PBEsol predicts that the band of the Si-O stretch of OH bonded to Si (mixed with the motion of the slab's own bonds; the 2nd highest in wavenumber of 3 such; 3 modes per cell) at the reacting site after the step O-H* + O-Ru(C5H5)* → (O)2Ru* + CpH (earlier: RuCp2 binds at O-H and loses Cp as CpH) on amorphous SiO2 with 4.1 OH per nm² (1.5 nm² cell) (remark: one small patch, and a learned potential made the glass; the product may have lower forms) has a mean length of the bonds involved in the stretch of 1.631 Å.